DFT results

DFT-r2SCAN run on BaPdCuSn₂ in I-4m2, #119 finished: wavelength (dip in reflectance) = 560 nm, reflectance (dip in reflectance) = 41 %
DFT-r2SCAN run on Sc₃Ni₂RuGa₃ in P-62m, #189 finished: wavelength (dip in reflectance) = 580 nm, reflectance (dip in reflectance) = 43 %